At the DFT-PBEsol level, MnFeNiGa (space group F-43m) shows an average volume per atom of 11.4 A^3/atom.

At the DFT-HSE06 level, SrPbSO6 (space group P312) shows a calculated band gap Eg of 3.06 eV.

According to B1WC, NaPtPS4 (space group I4/mcm) (under an applied pressure of 0.5 GPa) has a calculated band gap Eg of 2.52 eV.

At the r2SCAN-L level, MgZrCu4 (space group F-43m) (remark: doubtful: it includes the strain energy of another functional's geometry) shows a heat of formation of -0.15 eV atom⁻¹.